We ran HSE on Ga on Si's site next to Ga on Si's site in diamond cubic Si (Fd-3m) (charge -1, spin 1/2, about D3d symmetry, nucleus: Si with 4 Si at 2.36 Å, 6.54 Å from the atom with the most spin, mean of 6 alike) (remark: the isotropic part lacks core polarization) and found that its isotropic ²⁹Si hyperfine coupling a is -0.28 MHz and its axial ²⁹Si hyperfine coupling b (A∥ = a + 2b) is -0.35 MHz.